DFT results

SiSn (C2/c) (-1% isotropic strain within the (001) plane) was studied in PBE, where its theoretical Eg equals 0.2 eV.

MgZnO2 (P-4m2) was studied in SevenNet-0 (machine-learned potential), where its lowest ω_opt(Γ) (< 0 if imaginary) equals 181.1 cm⁻¹.

barium sulfide (P63/mmc) (uniaxial [1-100] strain of +2.4%) was studied in HSE06@PBE, where its theoretical direct band gap equals 3.338 eV. In experiments on unstrained BaS (phase not stated), the smallest direct gap is 3.94 eV (2 K, at X).

Within PBEsol, zirconia (Fm-3m) (at the lattice parameters of CeO2) is found to have a B0 of 101 GPa. Measurements on ZrO2 (cubic, Fm-3m) find a bulk modulus of 239 GPa (film, nanostructure, nanocrystalline, 5-10 nm grains, stabilizer-free, derived from indentation, nanoindentation).

Within r2SCAN+rVV10, HfSSe (P-3m1) (under 8 GPa pressure) is found to have a volume of 21 Å3/atom.

Within vdW-DF-cx, Ta2VN3 (P-6) is found to have a volume of 11 Å3/atom.

InAlSb2 (P3m1) (at the lattice parameters of GaAlSb2) was studied in r²SCAN, where its theoretical direct band gap equals 1.112 eV.

Sr2BN2Br (R-3m) (-1% isotropic strain within the (0001) plane) was studied in PBEsol, where its conduction-band effective mass equals 0.37 m₀.

L10 NiFe (uniaxial [100] strain of +1.5%) was studied in EAM (force field), where its E_strain equals 1.498 meV atom⁻¹ and its uniaxial stress σ (positive in tension) equals 2.912 GPa.

Within PBE, DyRuSi (Pnma) is found to have a density of 8.995 g cm⁻³, an avg. NN distance rNN of 2.611 Å, a unit-cell parameter a of 7.063 Å, a lattice parameter b of 4.351 Å, a c-axis length of 7.007 Å and an average distance from the Ru site to its 4 nearest neighbors of 2.503 Å.

pyrite-type FeTe2 (Pa-3) was studied in r²SCAN (remark: doubtful: the average over energy may be far from the value at the Fermi level itself, and can even change the other way), where its N(E) within ~0.4 eV of EF equals 0.171 states/eV per atom.

Fe6PtMn (P4/mmm) was studied in PBEsol, where its volume equals 12 Å3/atom.